DFT-r2SCAN predicts that Cu5ZnGaAl2 (space group Cmc21) has a first-neighbor distance r(Cu–Cu) of 2.37 Å, a first-neighbor distance r(Cu–Ga) of 2.41 Å, a first-neighbor distance r(Cu–Al) of 2.42 Å and a first-neighbor distance r(Cu–Zn) of 2.42 Å. DFT-r2SCAN predicts that BaSr2WN4 (space group Pbca) has an energy separation ΔE to the next valence band of 0.00 eV. DFT-r2SCAN gives Ti2PtCu (space group I4/mmm) an absorption cross section per particle volume (C_abs/V) for a small sphere immersed in water, 400 to 700 nm of 18 μm²/μm³ and an absorption cross section per particle volume (C_abs/V) for a small sphere immersed in water, 700 to 1350 nm of 5.2 μm²/μm³. r²SCAN+rVV10 predicts that Ba2AlCrTe5 (space group Cmc21) has a magnitude of e²qQ/h at the Cr site of 2.04 MHz and a highest Cr NQR frequency of 1.16 MHz. r²SCAN+U predicts that Bi2FeTiO6 (space group P21/c) has a main component Vzz of the EFG tensor at Ti of 1.21 ×10²¹ V/m², an EFG asymmetry parameter η at the Ti site of 0.40, a magnitude of e²qQ/h at the Ti site of 7.20 MHz and a highest Ti NQR frequency of 1.52 MHz. DFT-r2SCAN gives Ba2Zn2In (space group Immm) a number of electrons in occupied 5p states per Ba atom of 6.0, a mean energy of the filled barium 5p states measured from the Fermi level of -14.33 eV, a number of electrons in occupied 3d states per Zn atom of 10, a mean energy of the filled zinc 3d states measured from the Fermi level of -7.45 eV, a number of electrons in occupied 5s states per In atom of 1.6 and a mean energy of the filled indium 5s states measured from the Fermi level of -5.55 eV. DFT-r2SCAN predicts that SrPdPtSn2 (space group P4/nmm) has a spectral extent of optical hyperbolicity of 0.00 eV and a mean imaginary dielectric constant ε₂ due to interband transitions at wavelengths of 800 to 2500 nm of 36. r²SCAN shifted to the HSE06 gap gives Li2MgBr4 (space group Cmmm) a direct absorption edge (α = 1 μm⁻¹) of 5.83 eV, a calculated blueshift of the absorption onset from the bandgap of 0.03 eV, a direct absorption edge (α = 10 μm⁻¹) of 6.75 eV, a direct absorption coefficient at 589 nm of 0.00 per μm and a η_max of an ideal 0.5 μm thick solar cell (direct transitions only) of 0.0 %. DFT-r2SCAN predicts that V2Rh2C (space group R-3m) has a ΔEf of -0.5 eV per atom. DFT-r2SCAN predicts that TaV2Rh (space group P4_2/mmc) has an absorption cross section per particle volume (C_abs/V) for a small sphere immersed in water, 400 to 700 nm of 10 μm²/μm³ and an absorption cross section per particle volume (C_abs/V) for a small sphere immersed in water, 700 to 1350 nm of 2.6 μm²/μm³. r²SCAN+rVV10 predicts that Mn5Te8 (space group P-3m1) has a Mn-site μ_spin magnitude (incl. SOC) of 4.00 μ_B, a Te-site μ_spin magnitude (incl. SOC) of 0.14 μ_B and a spin contribution to the total magnetic moment with SOC of 19.22 μB per formula unit. DFT-r2SCAN gives PbHfGeO5 (space group C2/c) a hole effective mass along the b axis of 0.74 mₑ, a hole effective mass at 20° from the normal to the bc plane of 1.1 mₑ and an effective mass of holes at 20° to the c-axis of 2.4 mₑ.